| compound | symmetry | case | functional | remark | result |
|---|---|---|---|---|---|
| WPd3Cu2 | P4/mmm, no. 123 | - | HISS | - | average DOS within approximately ±0.4 eV of the Fermi level 0.383 states/eV per atom |
| MgZnTe2 | Fdd2, no. 43 | - | PET-OMat-S+D3(BJ) (machine-learned potential) | - | V/N 31 Å³/atom |
| Ta3B4 | Immm | S substituting for B (3-fold site), 1 in 20 | DFT-LDA | doubtful: it includes the strain energy of another functional's geometry | substitutional energy 4.7 eV |
| La2Cu3Pd3Ni4 | Cmmm, no. 65 | - | MACE-MPA-0 (machine-learned potential) | - | incompressibility 119 GPa |
| CdHg2Se3 | Cc, no. 9 | - | MACE-MPA-0+D3(BJ) (machine-learned potential) | - | E_form -0.3 eV/atom |
| In3Al2AsSb4 | I-4m2, no. 119 | - | PET-MAD-S 1.6 (machine-learned potential) | - | wavenumber of the lowest-lying optical phonon at the Brillouin zone centre (negative if imaginary) 37.25 cm-1 |
| LaYTe2O2 | Aea2 | - | SCAN+rVV10 | doubtful: it includes the strain energy of another functional's geometry | alloy formation enthalpy from the Cmce parent compounds LaTeO and YTeO 11.43 meV/atom |
| (100) Sr2Cu2Zn surface | Immm, no. 71 | slab thickness = 8.5 Å | DFT-LDA | doubtful: it includes the strain energy of another functional's geometry | surface formation energy 0.8 J m⁻² |
| Y2Ir3GaSi4 | C222 | Sn substituting for Si (site 3 of 3), 1 in 12 | r2SCAN+rVV10 | - | average DOS within approximately ±0.4 eV of the Fermi level 0.426 states/eV per atom |
| (10-10) MgAl2B6 surface | P6/mmm, no. 191 | slab thickness = 18.2 Å | r2SCAN+D4 | - | average DOS within approximately ±0.2 eV of the Fermi level 0.130 states/eV per atom |
| (001) MgHf4N5 surface | I4/m, no. 87 | slab thickness = 8.9 Å | r2SCAN meta-GGA | - | average DOS within approximately ±0.2 eV of the Fermi level 0.166 states/eV per atom |
| vanadyl molybdate (VMoO5) | Cm, no. 8 | (010) surface, slab thickness = 3.7 Å | r2SCAN meta-GGA | - | maximum local spin moment 0.717 Bohr magnetons |
| AlGa4N3As2 | P1, no. 1 | - | GGA-PBEsol | - | V/N 15 Å³/atom |
| Sc4Zn3Al | R-3m, no. 166 | - | GGA-PBEsol | without LO-TO splitting | ω_max(Γ) 298 cm-1 |
| hexagonal indium nitride | - | Fe substitutional on In (FeIn), 1 out of 18 | GGA-PBEsol | - | substitutional energy 1.1 eV |
| Y6RhIn2 | P-62m, no. 189 | neutral Y vacancy (VY) (14-fold site), pure-element reservoirs, 27-atom supercell | r2SCAN+SOC | doubtful: it includes the strain energy of another functional's geometry | formation energy E_f 1.9 eV |
| In2AlBSb4 | P1 | - | GGA-PBEsol | - | average DOS within approximately ±0.4 eV of the Fermi level 0.108 states/eV per atom |
| Sc2SiSe | Cmcm | (001) surface, 5.6 Å film | GGA-PBEsol | - | average DOS within approximately ±0.2 eV of the Fermi level 0.639 states/eV per atom |
| BaMoWO6 | P312, no. 149 | - | r2SCAN meta-GGA | - | E_form -2.5 eV/atom |
| MnNiCl6 | P-31m | neutral H interstitial, 24-atom cell, from the pure elements | rVV10 | - | formation energy E_f -0.1 eV |
| (110) Zr4N surface | Cmce, no. 64 | slab thickness = 8.4 Å | GGA-PBEsol | - | average DOS within approximately ±0.2 eV of the Fermi level 1.131 states/eV per atom |
| In6AlAs2Sb5 | Cm, no. 8 | neutral In-on-Sb antisite (InSb) (site 1 of 5), 42-atom supercell | GGA-PBEsol | doubtful: it relaxed to a cell whose proportions differ from the given one's by over 8% | M_tot per cell 0.244 Bohr magnetons; maximum local spin moment 0.032 Bohr magnetons |
| (10-10) Cs3F2Cl surface | P-3m1, no. 164 | slab thickness = 11.4 Å | DFT-LDA | - | valence band maximum below the vacuum level 5.6 eV |
| Hf3NbC4 | Cmmm, no. 65 | O substitutional on C (OC) (next to 4 Hf and 2 Nb), 1 out of 16 | r2SCAN meta-GGA | - | average DOS within approximately ±0.4 eV of the Fermi level 0.232 states/eV per atom |